Q: What does r²SCAN give for Ta3PdAu2Zn6 (space group Cmmm, orthorhombic)?
A: The B0 is 157 GPa.

Q: What does PBEsol give for H4FeO2Br2 (space group C2/m, monoclinic) (spins parallel)?
A: The net spin moment is 0.4 μB/atom.